{"formula": "cubic MgY₂Zn intermetallic", "sg": "Fm3̄m", "xc": "r2SCAN", "electron-phonon interaction constant lambda": 0.503, "electron MFP at 300 K [nm]": 2.564}
{"formula": "Mg2RuCd", "sg": "Imm2", "xc": "r2SCAN", "electron-phonon interaction constant lambda": 0.315, "electron MFP at 300 K [nm]": 7.922}
{"formula": "orthorhombic zirconium titanium nitride (Zr₃TiN₄)", "sg": "Pmm2", "xc": "r2SCAN", "electron-phonon interaction constant lambda": 0.444, "electron MFP at 300 K [nm]": 7.006}
{"formula": "orthorhombic hafnium zirconium boride (HfZrB₄)", "sg": "Immm", "xc": "r2SCAN", "electron-phonon interaction constant lambda": 0.130, "electron MFP at 300 K [nm]": 46.21}
{"formula": "orthorhombic TiTaNb₆ intermetallic", "sg": "Amm2", "xc": "r2SCAN", "electron-phonon interaction constant lambda": 1.515, "electron MFP at 300 K [nm]": 1.625}
{"formula": "RhPtZnGa", "sg": "Pmmm", "xc": "r2SCAN", "electron-phonon interaction constant lambda": 0.211, "electron MFP at 300 K [nm]": 24.77}
{"formula": "Hf3InB", "sg": "Pm-3m", "xc": "r2SCAN", "remark": "doubtful: two programs disagree under PBEsol", "electron-phonon interaction constant lambda": 0.415}
{"formula": "orthorhombic TiNbAl₄ intermetallic", "sg": "Amm2", "xc": "r2SCAN", "electron-phonon interaction constant lambda": 0.254, "electron MFP at 300 K [nm]": 10.78}
{"formula": "YCuAl", "sg": "C2/m", "xc": "r2SCAN", "electron-phonon interaction constant lambda": 0.465, "electron MFP at 300 K [nm]": 4.837}
{"formula": "orthorhombic scandium zirconium nitride (ScZr₂N)", "sg": "Cmmm", "xc": "r2SCAN", "electron-phonon interaction constant lambda": 0.479, "electron MFP at 300 K [nm]": 4.707}
{"formula": "orthorhombic TiMo₃ intermetallic", "sg": "Cmcm", "xc": "PBEsol", "electron-phonon interaction constant lambda": 0.314, "electron MFP at 300 K [nm]": 10.72}
{"formula": "cubic potassium tin niobium oxide (K₂SnNbO₆)", "sg": "Fm3̄m", "xc": "r2SCAN", "remark": "doubtful", "electron-phonon interaction constant lambda": 0.122, "electron MFP at 300 K [nm]": 7.154}
{"formula": "cubic Ta₃Ru intermetallic", "sg": "Pm3̄n", "xc": "r2SCAN", "electron-phonon interaction constant lambda": 0.394, "electron MFP at 300 K [nm]": 5.458}
{"formula": "orthorhombic Nb₄CN₃", "sg": "Amm2", "xc": "r2SCAN", "electron-phonon interaction constant lambda": 0.265, "electron MFP at 300 K [nm]": 7.516}
{"formula": "La2ScZrP4", "sg": "P2/m", "xc": "r2SCAN", "electron-phonon interaction constant lambda": 0.214, "electron MFP at 300 K [nm]": 12.83}
{"formula": "cubic Lu₄NO₃", "sg": "Pm3̄m", "case": "using the Sc₄NO₃ cell parameters", "xc": "r2SCAN", "electron-phonon interaction constant lambda": 0.600, "electron MFP at 300 K [nm]": 7.559}